Computed values

With HSEsol, we obtain for SrPbTi2O6 (space group Amm2) an E_form of -2.91 eV atom⁻¹.
With strained cells' stresses (r²SCAN), we obtain for InGa7N8 (space group Cm) a longitudinal modulus used as AMSET input of 322 GPa.
Calculations on Ti3C2 (space group R-3m) with DFT (r2SCAN) yield a net spin moment of 0.00 μ_B/atom.
With hybrid DFT (HSE06), we obtain for zinc-blende InP (space group F-43m) (temperature: 300) a phonon thermal conductivity along c at room temperature from Boltzmann transport calculations with the HSE06 hybrid functional of 81.64 W/mK. In experiments on InP (F-43m), the thermal conductivity is 0.67 W/(cm K) (zincblende, 300 K, n-type, 7e15 to 2e17 cm-3, macrocrystalline).